DFT results

At the r²SCAN level, substitutional silicon on the germanium site in La2Ni4GeP3 (P-4m2) (1 out of 4) shows an electronic DOS in a window of about ±0.4 eV centered on the Fermi energy of 0.518 states/eV per atom.